First-principles data

HSE run on undercoordinated Si site (three C neighbors, one dangling bond) to which Br has been added near the boundary between SiO2 and the polar planes of 4H-SiC, 0.8 Å into the 4H-SiC from interface 1, the Si face, (0001), of 4H-SiC against SiO2 (remark: one site in one model; the site was built around H, so may be tight; a lower structure may be missing; its depth differs with its charge; not checked against measurements) finished: binding energy (positive if bound) relative to a free Br atom (charge 0 before and after) = 1.75 eV, binding energy (positive if bound) relative to a free Br atom (Fermi level at the VBM of 4H-SiC) = 0.03 eV, binding energy (positive if bound) relative to a free Br atom (Fermi level at mid-gap of 4H-SiC) = 1.60 eV, binding energy (positive if bound) relative to a free Br atom (Fermi level at the CBM of 4H-SiC) = 1.67 eV